DFT results

| Crystal | Space group | Case | Functional | Remark | Result |
|---|---|---|---|---|---|
| BiLaSb3Y3 | Immm | - | MACE-MPA-0 (machine-learned potential) | - | transverse speed of sound in a polycrystal 2.261 km/s; elastic Debye temperature 235.9 K |
| CuHfZr2 | P4/mmm | Cu(Zr)⁰ center, 32-atom supercell, referenced to the pure elements | SevenNet-l3i5 (machine-learned potential) | - | formation energy 1.15 eV |
| LaNiCu2 | R3m | neutral Cu vacancy (6-fold site), 32-atom cell, from the pure elements | MACE-MPA-0 (machine-learned potential) | - | formation energy 1.32 eV |
| Co2HfCSi | Cmcm | neutral C vacancy, 30-atom cell, from the pure elements | SOGGA | doubtful: it includes the strain energy of another functional's geometry | formation energy 0.69 eV |
| In3Ir2Mg3Rh | P-62m | - | r²SCAN | - | formation energy -0.36 eV per atom |
| uranium oxide telluride | P4/nmm | Cl(O) center, sublattice concentration 1/8 | rVV10+U | doubtful | density of states within about 0.4 eV of the Fermi level 0.226 states/eV per atom; spin polarisation near the Fermi level 47.78 % |
| Si2V3 | P4/mbm | - | optB86b-vdW | doubtful: it includes the strain energy of another functional's geometry | formation energy -0.48 eV per atom |
| BaBiLaMgO5 | Imm2 | - | optPBE-vdW | - | hole mass (harmonic mean over directions) 1.720 m_e |
| Ge3O8Zn2 | - | (100)-cut slab, ca. 10 Å thick, in the ordered crystal's own setting, outermost Zn sites occupied by Mg | HSE | - | electron affinity 1.98 eV |
| Ni3Pt | R-3m | (10-10) surface plane, 5.3 Å thick layer | MEAM (force field) | - | surface energy 1.74 J/m² |
| Sc2CdSnO6 | R3 | neutral Cd vacancy, 40-atom cell | HSE | - | theoretical widest gap near the Fermi level 3.314 eV; theoretical gap between filled and empty levels 0.133 eV; net spin moment of the cell 2 μB; largest spin moment on one atom 0.436 μB |
| Mg2ScSn3 | Cmmm | (1 0 0) surface plane, 4.5 Å thick layer | r²SCAN | doubtful | density of states within about 0.2 eV of the Fermi level 0.749 states/eV per atom |